{"compound": "Zr₅In₂C₃ (101̄1)", "space_group": "R3̄m", "system": "terminated by Zr over C, In, Zr and Zr and, on the other side, terminated by In over Zr, Zr, C, C and Zr", "method": "r²SCAN", "avg. surface energy γs [J/m²]": 1.99, "average of the principal surface stresses (mean of both faces, tension positive) [N/m]": 1.8}